The (110) surface of La4Ag3Cu (space group P4/mmm) (10.5 Å film) was studied in HSE03 (remark: doubtful: it includes the strain energy of another functional's geometry), where its E_surf equals 0.76 J/m2. Within GGA-PBEsol, Pt2Cu3Al2 (space group R3m) is found to have a formation enthalpy of -0.22 eV per atom. Au4ZnGe (space group Fddd) was studied in PET-OMat-S (machine-learned potential) (remark: doubtful: it relaxed to a cell whose proportions differ from the given one's by over 8%), where its lowest Γ-point phonon frequency excluding acoustic modes (imaginary reported as negative) equals 26.92 1/cm. La2Cu2Ga (space group C2/m) was studied in mBEEF, where its DOS within ~0.4 eV of EF equals 0.819 states/eV per atom. The (100) surface of BaCaTe4 (space group P4/nbm) (6.9 Å film) was studied in HSE, where its theoretical band-gap energy equals 2.02 eV. IrAsSe (space group P213) was studied in GGA-PBEsol, where its cell volume per atom equals 17.5 Å3/atom. The (001) face of ScPtAl (space group Pnma) (15.0 Å thick) was studied in HSE, where its DOS within ~0.2 eV of EF equals 0.423 states/eV per atom. Within r²SCAN+D3(BJ), a sheet of Hf2TaSe3Te3 (space group Cm) (1 layer) is found to have a DOS within ~0.2 eV of EF of 0.370 states/eV per atom. Within r²SCAN, a neutral Sn interstitial in ordered Sn0.3125Ge0.3125Si0.375 (space group P3m1) (48-site supercell) is found to have a largest host-atom relaxation distance of 2.953 Å. A neutral F vacancy in LiSrCrF6 (space group P312) (27-atom supercell, referenced to the pure elements) was studied in r²SCAN, where its defect formation enthalpy ΔHf equals 5.38 eV. Sr2SnS3 (space group C2/c) was studied in HSE, where its CBM effective mass equals 0.27 m_0. A neutral Au interstitial in BaAuIn3 (space group I4mm) (25-atom supercell, referenced to the pure elements) was studied in r²SCAN, where its defect formation enthalpy ΔHf equals 0.67 eV.